Compound; Symmetry; System; Method; Vibrational energy ħω of He in the fixed host (lowest of three modes) [meV]; Vibrational energy ħω of He in the fixed host (middle of three modes) [meV]; Vibrational energy ħω of He in the fixed host (highest of three modes) [meV]
VSi2; P6222; He interstitial defect (He_i), other low-energy He site, coordination shell 2 V + 2 Si, distance to nearest ideal Si position 1.50 Å; r2SCAN meta-GGA; 59; 67; 97